Simulation summary

Ru3Co2Al5 (P4/mmm)
functional: optB88-vdW
ΔE_f: -0.62 eV/atom

Ca₂PCl (R-3m, #166)
functional: DFT-PBEsol
ΔE_f: -1.70 eV/atom

ZnGa3Ge4 (Imm2)
functional: PET-OMAD-S (machine-learned potential)
remark: doubtful: it relaxed to a cell whose proportions differ from the given one's by over 8%
ΔE_f: 0.14 eV/atom

HgHCl (P1, #1)
functional: DFT (LDA)
remark: doubtful: it includes the strain energy of another functional's geometry
ΔE_f: -0.39 eV/atom

TaAu₅ (P-62m, #189)
functional: DFT-HSE06
ΔE_f: -0.02 eV/atom

CsNaLiP (R3m)
functional: RPA@r2SCAN
ΔE_f: -0.49 eV/atom

ScPdAs (F-43m, #216)
functional: DFT-r2SCAN
ΔE_f: -1.16 eV/atom

Ti₃NbN₄ (Pmm2, #25)
functional: SevenNet-0 (machine-learned potential)
ΔE_f: -1.42 eV/atom

CdTl₂SiSe₄ (I-42m, #121)
functional: PET-OMat-S (machine-learned potential)
ΔE_f: -0.51 eV/atom

LaPtSn₂Si (I4mm, #107)
functional: DFT-HSE06
ΔE_f: -0.78 eV/atom

Cd₄MgSe₂Te₃ (R3m, #160)
functional: vdW-DF
ΔE_f: -0.62 eV/atom

Pt5Pd (P4/mmm)
functional: DFT-PBEsol
ΔE_f: -0.02 eV/atom

GaAl₂N₂Sb (P2₁, #4)
functional: PET-OMAD-S (machine-learned potential)
ΔE_f: -0.54 eV/atom

Ti₃IrPdIn₃ (P-6, #174)
functional: DFT-HSE06
ΔE_f: -0.56 eV/atom

Cd4MgSeTe4 (R3m)
functional: DFT-PBEsol
ΔE_f: -0.50 eV/atom

BeZnO₂ (I-42d, #122)
functional: DFT-PBEsol
ΔE_f: -2.11 eV/atom

Nb3Rh (Pm-3n)
functional: RPA@r2SCAN
ΔE_f: -0.29 eV/atom

RbK₄AuP₂ (R-3m, #166)
functional: WC
remark: doubtful: it includes the strain energy of another functional's geometry
ΔE_f: -0.36 eV/atom

InGa₅NPBi₄ (Pmm2, #25)
functional: DFT-r2SCAN
ΔE_f: -0.04 eV/atom

NbNi₂Sn (Fm-3m, #225)
functional: rMS-RPBEl
ΔE_f: -0.26 eV/atom

ordered Mg₀.₅Cd₀.₅O (R-3m, #166)
functional: DFT-r2SCAN
ΔE_f: -2.09 eV/atom

NiZnAl (P42/mmc)
functional: DFT-r2SCAN
ΔE_f: -0.33 eV/atom

YZrB₄ (Immm, #71)
functional: DFT-PBEsol
ΔE_f: -0.83 eV/atom

SrPtSb (P-6m2, #187)
functional: DFT (LDA)
ΔE_f: -0.95 eV/atom